Calculated properties

Formula; System; Functional; Remark; Result
amorphous InGaZnO4 generated with a cooling rate of 3 K/ps; "In atom (bonded to 6 O; 3.38 Å from the defect) at interstitial H (charge -1; as H on metal; nearest metals Zn at 1.8 Å, In at 1.9 Å, Zn at 2.5 Å, In at 3.4 Å and Zn at 3.5 Å)"; r²SCAN; "such values missed their lab check, which had only other elements; a learned potential made the glass; usually not the lowest form at this charge; includes a lasting rearrangement of the glass"; "quadrupole coupling C_Q of ¹¹⁵In 219 MHz; field-gradient asymmetry η 0.45"
the reaction Ir(CH3CH(CH2)CH3)F5* + H* → IrF5* + CH3CH(CH3)CH3* on Al/Ir-terminated IrAl(110); -; optB88-vdW//rev-vdW-DF2; "this method puts whole depositions too far uphill; a bond is so stretched that an adsorbate may be little more than its pieces"; reaction energy (each species adsorbed separately) -0.53 eV